First-principles data

Crystal & System & Theory & Remark & Shift of the vacuum level by the adsorbate (relative to the adsorbate-free surface) [eV] \\
\hline
adsorbate-free Ge(100) with buckled Ge-Ge dimers in a p(2×2) arrangement & reacted Si2Cl6 (split into Cl5Si2 (on Ge) and Cl (on Ge)), adsorbed at an areal density of 0.78/nm² & r²SCAN on r²SCAN+rVV10 geometries & other products may be lower & 0.22 \\
monoclinic HfO2(001) hydroxylated to 7.6 bridged OH groups/nm² & intact adsorbed hexafluoroacetylacetone (enol), adsorbed at an areal density of 0.95/nm² & r²SCAN on r²SCAN+rVV10 geometries & at best metastable, as a reacted form is lower & 0.16 \\
hydroxylated α-Al2O3 (0001) facet with bridge-bonded OH at a surface concentration of 15.3/nm² & intact adsorbed butanal, adsorbed at an areal density of 0.73/nm² & r²SCAN on r²SCAN+rVV10 geometries & - & -0.04 \\
(0001) face of low quartz (α-SiO2), terminated by geminal silanols at 9.7 per nm² & intact adsorbed GaCl3, adsorbed at an areal density of 0.70/nm² & r²SCAN on r²SCAN+rVV10 geometries & - & 0.54 \\
bare monoclinic ZrO2(-111) & intact adsorbed InMe3, coverage 0.75 per nm² & r²SCAN on r²SCAN+rVV10 geometries & - & 0.03 \\
clean GaN(10-10) & intact adsorbed ZrCl4, adsorbed at an areal density of 1.01/nm² & r²SCAN on r²SCAN+rVV10 geometries & - & 0.26 \\
amorphous InGaZnO4 with 6.9 OH per nm² & adsorbed product of the step O-H* + O-AlCl2* → (O)2AlCl* + HCl (earlier: AlCl3 monomer binds at O-H and loses Cl as HCl), coverage 0.86 per nm² & r²SCAN on r²SCAN+rVV10 geometries & one small patch, and a learned potential made the glass; the surface is metastable, as it has a lower form; the product may have lower forms & 0.99 \\
(111) facet of Y2O3 in the bixbyite structure, hydroxylated to 3.1 bridging OH per nm² & adsorbed product of the step O-H* + Ti(NMe2)4 → O-Ti(NMe2)3* + HNMe2, adsorbed at an areal density of 0.52/nm² & r²SCAN on r²SCAN+rVV10 geometries & the product may have lower forms & -0.08 \\
β-Si3N4(0001) with 6.0 NH2 and 6.0 NH per nm² & adsorbed product of the step N-W(NtBu)2(NMe2)* + NH3 → N-W(NtBu)2(NH2)* + HNMe2 (earlier: W(NtBu)2(NMe2)2 binds at N-H and loses NMe2 as HNMe2), coverage 0.67 per nm² & r²SCAN on r²SCAN+rVV10 geometries & the product may have lower forms & 0.09 \\
hydroxylated wurtzite ZnO(0001), with 5.6 bridging OH per nm² & intact adsorbed H2O, coverage 0.92 per nm² & r²SCAN on r²SCAN+rVV10 geometries & the slab has an unscreened polarization field; a bond of the surface opens & 0.98 \\
clean AlN(10-10) & intact adsorbed Cl2, adsorbed at an areal density of 1.08/nm² & r²SCAN on r²SCAN+rVV10 geometries & at best metastable, as a reacted form is lower & 1.03 \\
Si0.5Ge0.5(100)-(2×1), with one H on each dimer atom & adsorbed product of the step Si-H* + AlCl3 → Si-AlCl2* + HCl, coverage 0.82 per nm² & r²SCAN on r²SCAN+rVV10 geometries & one random arrangement of the alloy; the product may have lower forms & 0.34 \\
bare zinc-blende ZnS(110) & intact adsorbed SiMe3(NMe2), adsorbed at an areal density of 0.82/nm² & r²SCAN on r²SCAN+rVV10 geometries & - & -1.03 \\
clean (111) facet of bixbyite-structured In2O3 & intact adsorbed SiMe3(NMe2), adsorbed at an areal density of 0.56/nm² & r²SCAN on r²SCAN+rVV10 geometries & - & -0.60 \\
hydroxylated (0001) surface of hexagonal La2O3 with 10.0 OH groups per nm² & adsorbed product of the step O-H* + O-Zr(C5H5)(NMe2)2* → (O)2Zr(C5H5)(NMe2)* + HNMe2 (earlier: ZrCp(NMe2)3 binds at O-H and loses NMe2 as HNMe2), adsorbed at an areal density of 0.83/nm² & r²SCAN on r²SCAN+rVV10 geometries & one of several forms of this termination; the surface is metastable, as it has a lower form; the product may have lower forms & 0.75 \\
amorphous Si2N2O surface bearing 1.7 NH2, 3.4 OH and 3.4 NH nm⁻² & intact adsorbed AlMe3, adsorbed at an areal density of 0.85/nm² & r²SCAN on r²SCAN+rVV10 geometries & one small patch, and a learned potential made the glass; the surface is metastable, as it has a lower form & 0.64 \\
chlorinated rutile TiO2(110), with 2.6 terminal Cl and 2.6 bridging Cl per nm² & intact adsorbed MeOH, adsorbed at an areal density of 0.87/nm² & r²SCAN on r²SCAN+rVV10 geometries & - & -0.51 \\
bare GaAs(110) & intact adsorbed GaEt3, coverage 0.74 per nm² & r²SCAN on r²SCAN+rVV10 geometries & at best metastable, as a reacted form is lower & -0.21 \\
clean InAs(110) & adsorbed product of the step SiMe3(NMe2) → SiMe3* + NMe2*, adsorbed at an areal density of 0.64/nm² & r²SCAN on r²SCAN+rVV10 geometries & the product may have lower forms & -0.26 \\